Computed values

[GGA-PBEsol] Ge,Ce-codoped polar orthorhombic Hf0.5Zr0.5O2 (Pca2₁) with 3.12% Ge and 3.12% Ce on the cation sites, no applied stress, one quasirandom Hf15Zr15GeCeO64 supercell, single-domain homogeneous reversal, Pbcm-mediated, O crossing from one side of the cation planes to the other (remark: the same calculation in r2SCAN+rVV10 missed its lab check; real films switch at far lower fields): intrinsic switching field from the maximum slope of the energy path, forward = 14.9 MV/cm, ideal coercive field from the steepest point of the switching energy profile, backward = 15.7 MV/cm